ordered CdSe0.5Te0.5 (space group P-4m2) was studied in PBEsol, where its cell length a equals 4.458 Å, its cell parameter along the c axis equals 6.268 Å, its ρ_calc equals 5.750 g/cc, its mean nearest-neighbor separation equals 2.695 Å, its shortest Se–neighbor distance in the first coordination shell equals 2.664 Å and its maximum first-shell bond length around selenium equals 2.664 Å. HfSiC2 (space group P6_3mc) was studied in PET-OMAD-S (machine-learned potential), where its C44 equals 25.35 GPa, its νH equals 0.355, its vL (polycrystal) equals 5.704 km/s, its transverse sound velocity vt of the polycrystalline aggregate equals 2.701 km/s and its Debye temperature from elastic constants equals 384.2 K. MoSi2-type Au2Al (-2% uniaxial strain along [001]) was studied in PBEsol, where its cell length a equals 3.355 Å, its cell parameter along the c axis equals 8.589 Å, its ρ_calc equals 14.46 g/cc, its mean nearest-neighbor separation equals 2.726 Å, its shortest Al–neighbor distance in the first coordination shell equals 2.735 Å and its maximum first-shell bond length around aluminum equals 3.355 Å. SnWSeTe3 (space group P3m1) (at 1 GPa) was studied in rev-vdW-DF2, where its average DOS within approximately ±0.2 eV of the Fermi level equals 0.389 states/eV per atom. ordered Sn0.2Ge0.4Si0.4 (space group Cm) (+0.5% biaxial strain in the (001) plane) was studied in SevenNet-0 (machine-learned potential), where its cell volume per atom equals 24 Å^3/atom. Within PBE+D3(BJ), TaNbW2S8 (space group P1) (-3% biaxial strain in the (100) plane, other dimensions held) (remark: doubtful: it relaxed to a cell whose proportions differ from the given one's by over 8%) is found to have an average DOS within approximately ±0.4 eV of the Fermi level of 0.431 states/eV per atom, a strain energy per atom of 28.59 meV per atom and an average in-plane stress (σxx + σyy)/2 (tensile > 0) of -8.813 GPa. As measured, ZrSi2 (orthorhombic, Cmcm) has a density of 4880 kg/m³. zirconium disilicide (space group I4/mmm) was studied in PBE, where its cell length a equals 3.285 Å, its cell parameter along the c axis equals 9.184 Å, its ρ_calc equals 4.938 g/cc and its mean nearest-neighbor separation equals 2.668 Å. Within PET-MAD-S 1.6 (machine-learned potential), ordered In0.75Ga0.25Te (space group I422) is found to have a min. optical phonon freq. at Γ (imag. as negative) of -52.75 cm^-1. Within PBE, BaCo2As2 (space group I4/mmm) (+4.5% biaxial strain in the (001) plane, other dimensions held) is found to have an average DOS within approximately ±0.2 eV of the Fermi level of 0.674 states/eV per atom, a spin polarization around the Fermi energy of 30.53 % and a maximum local spin moment of 0.547 Bohr magnetons. Within PBE, polar orthorhombic zirconium oxide is found to have a maximum first-shell bond length around zirconium of 2.298 Å. Within PBEsol, NbAlC2 (space group P4/mmm) is found to have a C13 of 142.1 GPa, a C33 of 433.5 GPa, a C44 of 147.8 GPa, a νH of 0.244, a vL (polycrystal) of 9.052 km/s and a transverse sound velocity vt of the polycrystalline aggregate of 5.264 km/s. GaAlPBi (space group Pmm2) was studied in r²SCAN+rVV10 (remark: without LO-TO splitting), where its ω_max(Γ) equals 390 cm^-1.